Q: What does PBEsol give for Zn2CdMgSe3S (Cm)?
A: The mean distance from S to its 4 nearest neighbours is 2.441 Å and the mean distance from Se to its 4 nearest neighbours is 2.514 Å.

Task: estimate the PBEsol result for Zn4Cd2Mg6Te3S9 (Pm).
Answer: mean distance from S to its 4 nearest neighbours 2.453 Å and mean distance from Te to its 4 nearest neighbours 2.666 Å

Q: What does PBEsol give for Zn2CdMg3Te3S3 (Pm)?
A: The mean distance from S to its 4 nearest neighbours is 2.460 Å and the mean distance from Te to its 4 nearest neighbours is 2.708 Å.

Task: estimate the PBEsol result for Zn4TeSSe2 (Pm).
Answer: mean distance from S to its 4 nearest neighbours 2.373 Å and mean distance from Te to its 4 nearest neighbours 2.575 Å

Q: What does HSE06 give for Al2Ag2Se3S (C2)?
A: The mean distance from S to its 4 nearest neighbours is 2.420 Å and the mean distance from Se to its 4 nearest neighbours is 2.534 Å.

Q: What does PBEsol give for HgAg2GeS2Te2 (C2)?
A: The mean distance from S to its 4 nearest neighbours is 2.468 Å.

Task: estimate the HSE06 result for Hg2Sn4S3Te3 (Pm).
Answer: mean distance from S to its 4 nearest neighbours 2.780 Å

Task: estimate the r2SCAN result for Sn2Hg2Ag4SeS7 (P1).
Answer: mean distance from S to its 4 nearest neighbours 2.527 Å

Task: estimate the r²SCAN+rVV10 result for Al2Ni10SeS3 (Amm2).
Answer: mean distance from S to its 4 nearest neighbours 2.176 Å

Q: What does HSE06 give for OsSbS (P21/c)?
A: The mean distance from S to its 4 nearest neighbours is 2.408 Å.

Q: What does r2SCAN give for Lu4Te3S3O (C2)?
A: The mean distance from S to its 4 nearest neighbours is 2.654 Å and the mean distance from O to its 4 nearest neighbours is 2.356 Å.

Q: What does HSE06 give for Mg2SeS (Fmm2)?
A: The mean distance from S to its 4 nearest neighbours is 2.457 Å.